Simulation summary

Ordered Ge-for-Si substitution (1 per 32 Si sites) in Si (Fd$\bar{3}$m) (neutral Si31Ge cell of symmetry I-43m, in shear on (111) along [11-2], other stresses relaxed) was studied in r²SCAN, where its normal strain ε$_{n}$ across the shear plane at γ = 21% equals 0.1 %, its normal strain ε$_{n}$ across the shear plane at γ = 24.5% equals 0.0 %, its normal strain ε$_{n}$ across the shear plane at γ = 28% equals -0.3 %, its normal strain ε$_{n}$ across the shear plane at γ = 31.5% equals -0.6 %, its normal strain ε$_{n}$ across the shear plane at γ = 33.2% equals -0.8 % and its normal strain ε$_{n}$ across the shear plane at γ = 34.1% equals -0.9 %.